LiMgAlF₆ in #149 by DFT (r2SCAN) → volume 9.8 A^3/atom
Y₂MgAg₆ in #139 by DFT (r2SCAN) → volume 20.2 A^3/atom
CdAs4 in P21/c by r2SCAN+rVV10 → volume 24.1 A^3/atom
MgBe₅As₂Se₃ in #44 by r2SCAN+rVV10 → volume 17.4 A^3/atom
Be₃GePN₅ in #1 by DFT (r2SCAN) → volume 8.3 A^3/atom
Ca₂TiS₄ in #55 by r2SCAN+rVV10 → volume 21.2 A^3/atom
CaAg₄Sb₂ in #166 by DFT (r2SCAN) → volume 22.4 A^3/atom
Mn2WSi in Fm-3m by DFT (r2SCAN) → volume 11.9 A^3/atom